First-principles data

zircon (ZrSiO4), C_i migration, path: the lowest for long-range travel along one line, charge +4
functional: DFT-r2SCAN
remark: a rival form or path lies close; not checked against measurements
volume of migration, defined as +∂Em/∂p: 0.9 Å³
dE_m/dε for in-plane biaxial strain, (001) plane (ε > 0 in tension): -9 meV/%
minimum strain derivative of the migration barrier over orientations, uniaxial stress along [100] (tensile strain positive): -97 meV/%
highest change in migration barrier per unit tensile strain over all orientations, uniaxial stress along [100]: 89 meV/%

fcc Cu, Cr–vacancy pair moving on the Cu sublattice, path: the lowest for long-range travel
functional: DFT-PBEsol
remark: a rival form or path lies close; this method missed its lab check
volume of migration, defined as +∂Em/∂p: 1.6 Å³
lowest slope of migration energy vs. tensile biaxial strain in the (111) plane among hop orientations: -23 meV/%
highest slope of migration energy vs. tensile biaxial strain in the (111) plane among hop orientations: -19 meV/%
minimum strain derivative of the migration barrier over orientations, uniaxial stress along [100] (tensile strain positive): -64 meV/%
highest change in migration barrier per unit tensile strain over all orientations, uniaxial stress along [100]: 35 meV/%

CaF2-type CoSi2, As–vacancy pair moving on the Si sublattice, path: the lowest for long-range travel
functional: DFT-r2SCAN
remark: a rival form or path lies close; not checked against measurements
volume of migration, defined as +∂Em/∂p: 3.0 Å³
lowest slope of migration energy vs. tensile biaxial strain in the (001) plane among hop orientations: -179 meV/%
highest slope of migration energy vs. tensile biaxial strain in the (001) plane among hop orientations: 45 meV/%
minimum strain derivative of the migration barrier over orientations, uniaxial stress along [100] (tensile strain positive): -56 meV/%
highest change in migration barrier per unit tensile strain over all orientations, uniaxial stress along [100]: 84 meV/%

diamond cubic Si, N_i migration, path: the lowest for long-range travel, charge -1
functional: DFT-PBEsol
remark: the same calculation in r2SCAN missed its lab check
volume of migration, defined as +∂Em/∂p: -7.8 Å³
lowest slope of migration energy vs. tensile biaxial strain in the (001) plane among hop orientations: -51 meV/%
highest slope of migration energy vs. tensile biaxial strain in the (001) plane among hop orientations: 268 meV/%
minimum strain derivative of the migration barrier over orientations, uniaxial stress along [110] (tensile strain positive): -24 meV/%
highest change in migration barrier per unit tensile strain over all orientations, uniaxial stress along [110]: 196 meV/%

wurtzite GaN, O–vacancy pair moving on the N sublattice, path: the lowest for long-range travel within one plane, charge +2
functional: DFT-r2SCAN
remark: the pair may not be bound; a rival form or path lies close; not checked against measurements
volume of migration, defined as +∂Em/∂p: 6.4 Å³
dE_m/dε for in-plane biaxial strain, (001) plane (ε > 0 in tension): -94 meV/%
minimum strain derivative of the migration barrier over orientations, uniaxial stress along [100] (tensile strain positive): -36 meV/%
highest change in migration barrier per unit tensile strain over all orientations, uniaxial stress along [100]: -30 meV/%

theta-Al2O3, Mg–vacancy pair moving on the Al sublattice, path: the lowest for long-range travel along one line, charge -4
functional: DFT-HSE06
remark: a rival form or path lies close; the pair may not be bound; not checked against measurements
volume of migration, defined as +∂Em/∂p: 9.1 Å³
dE_m/dε for in-plane biaxial strain, (001) plane (ε > 0 in tension): -299 meV/%
strain derivative of the migration barrier for uniaxial stress along [100] (tensile strain positive): -12 meV/%

low quartz (SiO2), K_i migration, path: the lowest for long-range travel along one line, charge +1
functional: DFT-HSE06
remark: depends on the cell's size; not checked against measurements
volume of migration, defined as +∂Em/∂p: 2.1 Å³
dE_m/dε for in-plane biaxial strain, (001) plane (ε > 0 in tension): -16 meV/%
minimum strain derivative of the migration barrier over orientations, uniaxial stress along [100] (tensile strain positive): -40 meV/%
highest change in migration barrier per unit tensile strain over all orientations, uniaxial stress along [100]: 18 meV/%

zinc-blende InP (F-43m), Ge migration by the vacancy mechanism, path: the lowest for long-range travel, on In's site, paired with a vacancy of In, charge -2
functional: DD-r²SCAN
remark: the same calculation in r2SCAN missed its lab check
volume of migration, defined as +∂Em/∂p: -0.7 Å³
lowest slope of migration energy vs. tensile biaxial strain in the (001) plane among hop orientations: -55 meV/%
highest slope of migration energy vs. tensile biaxial strain in the (001) plane among hop orientations: 119 meV/%
minimum strain derivative of the migration barrier over orientations, uniaxial stress along [110] (tensile strain positive): -31 meV/%
highest change in migration barrier per unit tensile strain over all orientations, uniaxial stress along [110]: 66 meV/%

monoclinic InGaZnO4 (P2/m, #10), B_i migration, with its cations ordered, path: the lowest for long-range travel along one line, charge +3
functional: DFT-HSE06
remark: a rival form or path lies close; not checked against measurements
volume of migration, defined as +∂Em/∂p: 2.8 Å³
dE_m/dε for in-plane biaxial strain, (001) plane (ε > 0 in tension): -23 meV/%
strain derivative of the migration barrier for uniaxial stress along [100] (tensile strain positive): -32 meV/%

monoclinic Ga2O3, Cl_i migration, path: the lowest for long-range travel along one line, charge +1
functional: DFT-HSE06
remark: a rival form or path lies close; not checked against measurements
volume of migration, defined as +∂Em/∂p: -2.5 Å³
dE_m/dε for in-plane biaxial strain, (001) plane (ε > 0 in tension): 15 meV/%
strain derivative of the migration barrier for uniaxial stress along [100] (tensile strain positive): -68 meV/%

alpha-Ta, H_i migration, path: the lowest for long-range travel
functional: RPBE
remark: the same calculation in PBEsol missed its lab check
volume of migration, defined as +∂Em/∂p: 0.1 Å³
lowest slope of migration energy vs. tensile biaxial strain in the (110) plane among hop orientations: -33 meV/%
highest slope of migration energy vs. tensile biaxial strain in the (110) plane among hop orientations: 5 meV/%
minimum strain derivative of the migration barrier over orientations, uniaxial stress along [100] (tensile strain positive): -17 meV/%
highest change in migration barrier per unit tensile strain over all orientations, uniaxial stress along [100]: 8 meV/%

wurtzite ZnO (P63mc, #186), Ti–vacancy pair moving on the Zn sublattice, path: the lowest for long-range travel within one plane, charge 0
functional: DFT-PBEsol
remark: a rival form or path lies close; not checked against measurements
volume of migration, defined as +∂Em/∂p: -9.1 Å³
dE_m/dε for in-plane biaxial strain, (001) plane (ε > 0 in tension): 154 meV/%
minimum strain derivative of the migration barrier over orientations, uniaxial stress along [100] (tensile strain positive): -16 meV/%
highest change in migration barrier per unit tensile strain over all orientations, uniaxial stress along [100]: 106 meV/%